Formula  Space group  System  Functional  Remark  Result  lab value
NaH2I  P21/m  Ca substituting for Na, 25% Ca  r2SCAN+rVV10  -  calculated widest gap near the Fermi level 3.460 eV; calculated gap between filled and empty levels 0.000 eV  -
tetragonal K3PtH5  #127  Li incorporated on the Pt sublattice, 1 in 4  SCAN  -  calculated widest gap near the Fermi level 2.169 eV; calculated gap between filled and empty levels 0.864 eV  -
ZnO  -  H incorporated on the O sublattice, 1 in 24  r2SCAN+D3(BJ)  -  calculated widest gap near the Fermi level 1.624 eV; calculated gap between filled and empty levels 0.000 eV  undoped ZnO (wurtzite, P63mc): band gap 3.2 eV
monoclinic Ca2SnGeSe4  #10  -  DFT-HSE06  -  calculated widest gap near the Fermi level 1.536 eV; calculated gap between filled and empty levels 1.536 eV  -
rhombohedral Tl3TeO3F3  #146  -  DFT-HSE06  -  calculated widest gap near the Fermi level 4.190 eV; calculated gap between filled and empty levels 4.190 eV  -
monoclinic InAl7As7Sb  #8  neutral Al-on-As antisite (site 1 of 7), 48-atom cell  RS-DDH  doubtful  calculated widest gap near the Fermi level 0.627 eV; calculated gap between filled and empty levels 0.627 eV  -
2H-SiC  P63mc  W substituting for Si, 1 in 36  DFT-HSE06  doubtful  calculated widest gap near the Fermi level 1.404 eV  undoped SiC (2H, P63mc): band gap 3.3 eV
trigonal Ca2Al2Se5  #164  -  HSE06+D3(BJ)  -  calculated widest gap near the Fermi level 1.731 eV; calculated gap between filled and empty levels 1.731 eV  -
rhombohedral Tl2Cr2PbO8  #166  neutral Cr vacancy defect, 26-atom cell  DFT-r2SCAN  doubtful  calculated widest gap near the Fermi level 1.495 eV; calculated gap between filled and empty levels 1.495 eV  -
NaLiTe  Pnma  P substituting for Te, 1 in 8  DFT-HSE06  -  calculated widest gap near the Fermi level 2.773 eV; calculated gap between filled and empty levels 0.000 eV; net spin moment of the cell 0.998 μB; largest spin moment on one atom 0.288 μB  -
hexagonal CaMo6Te6  #174  neutral Ca-on-Mo antisite (site 1 of 2), 26-atom cell  PBE0  -  calculated widest gap near the Fermi level 1.546 eV; calculated gap between filled and empty levels 1.546 eV  -
trigonal InGa2As3  #157  -  DFT-HSE06  -  calculated widest gap near the Fermi level 0.690 eV; calculated gap between filled and empty levels 0.690 eV  -
WMoS3Se  -  neutral S vacancy defect (site 3 of 3) in a sheet, 36-atom cell  DFT-HSE06  -  calculated widest gap near the Fermi level 1.675 eV; calculated gap between filled and empty levels 1.675 eV  -
triclinic VS2N3Cl2  #2  P incorporated on the N sublattice (next to 1 S and 1 V), 16.7% P  HSE06+D3(BJ)  -  calculated widest gap near the Fermi level 1.311 eV; calculated gap between filled and empty levels 1.311 eV; net spin moment of the cell 2 μB  -
monoclinic CuCrGeS4  #12  -  SCAN+rVV10  -  calculated widest gap near the Fermi level 0.209 eV; calculated gap between filled and empty levels 0.209 eV  -
SiC2N4  Pn-3m  -  DFT-PBEsol  -  calculated widest gap near the Fermi level 4.225 eV; calculated gap between filled and empty levels 4.225 eV  -